First-principles data

When rock-salt indium mononitride is calculated with phonons at Γ and the response to a field (r2SCAN), the total (electronic + ionic) dielectric constant passed to AMSET is 34.5 and the effective polar optical phonon energy is 69 meV. We ran phonons at Γ and the response to a field (r2SCAN+rVV10) on SnGeTeSe (space group Pmn2₁) (temperature: 900, bands: hse06, carriers: holes, doping: 19) and found that its total (electronic + ionic) dielectric constant passed to AMSET is 25.5 and its effective polar optical phonon energy is 21 meV. We ran phonons at Γ and the response to a field (r2SCAN+rVV10) on Ag₂MgSnTe₄ (space group I4̄) (temperature: 900, bands: hse06, carriers: electrons, doping: 19) and found that its total (electronic + ionic) dielectric constant passed to AMSET is 11.3 and its effective polar optical phonon energy is 21 meV. We ran phonons at Γ and the response to a field (r2SCAN+rVV10) on CsNbW₂Se₆ (space group P6̄2m) (temperature: 600, bands: hse06, carriers: electrons, doping: 19) and found that its total (electronic + ionic) dielectric constant passed to AMSET is 10.0 and its effective polar optical phonon energy is 10 meV.